DFT results

1. added Be atom in a-Ni60Nb40, largest interstitial voids as initial sites, relaxed, arithmetic mean over sites: DFT (r2SCAN) (remark: a learned potential made the glass) Be magmom, relaxed site 0 μ_B, first-neighbour distance of the Be atom at its local energy minimum 2.10 Å